First-principles data

crystal, symmetry, case, method, "nearest-neighbour F–Hf distance, charge state -1 [Å]", fluorine displacement from the lattice site in the -1 charge state [Å]
hafnium silicate (HfSiO4), "I41/amd, no. 141", F dopant on an O site (F(O)), DFT (r2SCAN), 2.06, 0.12